Calculated properties

crystal & symmetry & case & functional & remark & ΔEf [eV/atom] \\
\hline
W-Ru-Ni compound WRuNi2 & I4/mmm & - & HSE06 & doubtful: it includes the strain energy of another functional's geometry & 0.09 \\
NaInAs (sodium indium arsenide) & P-1 & - & GGA-PBEsol & - & -0.32 \\
CuGeO3 (copper metagermanate) & R3c & - & SevenNet-l3i5 (machine-learned potential) & - & -1.05 \\
Sr3Zn4Si2 (strontium zinc silicide) & C2/m & - & HSE06 & doubtful: it includes the strain energy of another functional's geometry & -0.33 \\
BaSbH & P1 & - & SevenNet-0 (machine-learned potential) & - & -0.60 \\
VMg2PN4 & Fmm2 & - & HSE06 & doubtful: it includes the strain energy of another functional's geometry & -0.89 \\
Fe4Al & I4/m & - & PET-OMat-S (machine-learned potential) & - & -0.11 \\
Ga2InNAsP & Pm & Pm order with 56% unlike pairs & rMS-RPBEl & doubtful: it includes the strain energy of another functional's geometry & -0.13 \\